First-principles data

Al2S2Se (#12), two-dimensional structure, 2-layer-thick film
functional: HSE06+D3
remark: doubtful
mean electron mass: 0.30 m_e

NbAl3 (#221)
functional: HSE
calculated band gap: 0.00 eV
measured: NbAl3 (phase not stated): band gap = 0 eV (metallic, no gap)

TiAgZn6 (#123)
functional: DFT-LDA
density of states within about 0.4 eV of the Fermi level: 0.369 states/eV per atom

Sn3AsTe2, (110) film, about 12 Å thick (on the ordered crystal's own axes), with Hf for the outermost Sn
functional: HSE12s
calculated smallest direct gap: 0.160 eV

Y2Fe2CSn2 (#12), (010) facet, 8.1 Å thick film
functional: r²SCAN
calculated band gap: 0.00 eV

Ca2Au3Zn4Al (#115), neutral antisite Al on the Au sublattice (Al_Au) (8-fold site), 30 atoms per supercell
functional: GGA-PBEsol
density of states within about 0.4 eV of the Fermi level: 0.426 states/eV per atom

AgZrPO5 (#15), As substitutional on P (As_P), 1 of 4 replaced
functional: MACE-MPA-0 (machine-learned potential)
substitution energy: 3.87 eV

In2Al2AsSb3 (#1), (010) facet, 4.4 Å thick film
functional: HSE
mean distance to the nearest neighbour: 2.571 Å
distance between the film's outermost nuclei: 3.091 Å
shortest distance between two atoms: 2.395 Å

TaNbGe (#62), (001) facet, 8.4 Å thick film
functional: HSE
density of states within about 0.2 eV of the Fermi level: 0.342 states/eV per atom

Co2PdNi4 (R-3m)
functional: DFT-LDA
remark: doubtful: it includes the strain energy of another functional's geometry
energy of formation: 0.10 eV/atom

MgIr2O6 (#136)
functional: MACE-MPA-0 (machine-learned potential)
remark: without LO-TO splitting
top optical phonon: 650 cm-1

Ta3V3Rh2 (R32), neutral Rh vacancy, 32-atom cell, from the pure elements
functional: r²SCAN
defect formation energy: 5.11 eV

Ti3Ir2CuGaAl2 (#38), (010) facet, 6.2 Å thick film
functional: GGA-PBEsol
density of states within about 0.2 eV of the Fermi level: 0.742 states/eV per atom

SiP2, S substitutional on P (S_P) (site 2 of 4) in a sheet, 1 of 32 replaced
functional: r²SCAN
calculated widest gap near the Fermi level: 1.556 eV
calculated gap between filled and empty levels: 0.000 eV

Cr3C2 (#63), vanadium substitutional on Cr (site 1 of 2), 1 of 18 replaced
functional: r²SCAN
density of states within about 0.4 eV of the Fermi level: 0.728 states/eV per atom

Cr2RhN (#160), (11-20) facet, 8.0 Å thick film
functional: SCAN+rVV10
work function: 4.48 eV

BaCaZn (#129), (110) facet, 5.4 Å thick film
functional: BEEF-vdW
remark: doubtful: it includes the strain energy of another functional's geometry
surface energy: 0.44 J/m2

Ga3AlSeTe5 (#8), Bi substitutional on Te (Bi_Te) (site 2 of 5), 1 of 15 replaced
functional: r2SCAN+D4
substitution energy: 1.25 eV

La3Pd3Ge (#44), (010) facet, 6.5 Å thick film
functional: HSE
remark: doubtful: it includes the strain energy of another functional's geometry
surface energy: 1.03 J/m2

V4InAlC2 (P-6m2), (11-20) surface, 5.9 Å film
functional: HSEsol
calculated band gap: 0.00 eV

Zr2PdH2 (#139), (100) facet, 9.5 Å thick film
functional: r2SCAN+D3(BJ)-ATM
density of states within about 0.2 eV of the Fermi level: 0.674 states/eV per atom

Ba2As (#225), (110) facet, 16.4 Å thick film
functional: r2SCAN+SOC
density of states within about 0.2 eV of the Fermi level: 0.744 states/eV per atom

PbPo (#225), (001) facet, 6.6 Å thick film
functional: TASK
electron affinity: 2.66 eV

CoCu3 (#12), (010) facet, 7.4 Å thick film
functional: HISS
net moment: 0.49 μB/atom